First-principles data

[HSE06] bcc Au, substitutional Ni, 1.85% Ni: density of states N(E) averaged over approximately E_F ± 0.4 eV = 0.268 states/eV per atom